DFT results

When the (11-20) surface of MgLaNi2Si2 [P-3m1] (4.1 Å film) is calculated with r²SCAN, the work function is 3.62 eV.
When Fe2CoPt3(001) surface [No. 10] (13.0 Å film) is calculated with r2SCAN+rVV10, the work function is 5.06 eV.
When Y4RuCu3(110) surface [No. 123] (9.6 Å film) is calculated with r²SCAN, the work function is 3.38 eV.
When a film, in (100) orientation, of YPd2Si2 (about 8 Å thick) is calculated with HSE06, the work function is 4.32 eV.
We ran rVV10 on an isolated sheet of TaGeTe4 [No. 36] (1 layer) and found that its work function is 4.62 eV.
When LaFe2Si(11-20) surface [No. 166] (6.1 Å film) is calculated with PBEsol, the work function is 3.54 eV.
We ran PBEsol on the (001) surface of TiTaSn [I4/mmm] (7.3 Å film) and found that its work function is 4.16 eV.
When the (10-11) surface of ScAl2Si2 [P-3m1] (9.3 Å film) is calculated with rev-vdW-DF2, the work function is 3.81 eV.
When a film, in (010) orientation, of Sc4FeGa (about 12 Å thick (on the ordered crystal's own axes), with Hf for the outermost Sc) is calculated with MS-PBEl, the work function is 3.53 eV.
We ran BEEF-vdW on PdAuAg(100) surface [No. 5] (9.2 Å film) and found that its work function is 5.10 eV.
We ran r²SCAN on the (100) surface of LaPd5Al2 [I4/mmm] (10.4 Å film) and found that its work function is 4.08 eV.
When SrPtGa3(100) surface [No. 63] (12.6 Å film) is calculated with r²SCAN, the work function is 3.90 eV.
We ran HSE06 on Zr4Al(001) surface [No. 87] (6.4 Å film) and found that its work function is 3.58 eV.
We ran r2SCAN+D3(BJ)-ATM+SOC on Pt2AuZn7(11-20) surface [No. 156] (6.4 Å film) and found that its work function is 4.53 eV.
We ran vdW-DF-cx on Ru3Ir(11-20) surface [No. 187] (4.0 Å film) and found that its work function is 4.38 eV.
We ran r2SCAN+SOC on the (11-20) surface of Hf4AuZnC2 [P-6m2] (8.1 Å film) and found that its work function is 3.41 eV.
We ran TM on the (010) surface of La2C2O [C2/c] (8.6 Å film) and found that its work function is 2.14 eV.
When the (100) surface of YPd2Ge2 [I4/mmm] (8.4 Å film) is calculated with r2SCAN+SOC, the work function is 4.33 eV.
We ran r2SCAN+SOC on HfTaNb(11-20) surface [No. 156] (9.4 Å film) and found that its work function is 4.60 eV.
We ran optB86b-vdW on MgRuNiAl(110) surface [No. 216] (4.2 Å film) and found that its work function is 4.09 eV.
When Zr3GaO(100) surface [No. 63] (3.5 Å film) is calculated with HSE06, the work function is 3.48 eV.
When the (10-10) surface of Ti3Al [P63/mmc] (4.9 Å film) is calculated with PBEsol, the work function is 3.66 eV.
We ran HSE06 on the (100) surface of PdPb2 [I4/mcm] (13.8 Å film) and found that its work function is 3.78 eV.
We ran HSEsol on the (001) surface of Ca3InGa [Cmcm] (5.3 Å film) and found that its work function is 3.09 eV.